At the HSE level, LaOs2Ga2C (P4/mmm) shows a lowest optical phonon at the zone centre (negative if imaginary) of 91.35 cm⁻¹.